Calculated properties

With r²SCAN+rVV10, we obtain for In₂Eu₅Sb₆ in Pbam a magnetisation of 0.99 T and a spin polarisation at Fermi level of 71 %.
With DFT-r2SCAN, we obtain for Co₃LuP₂ in Pmmn a magnetisation of 0.17 T and a spin polarisation at Fermi level of 8 %.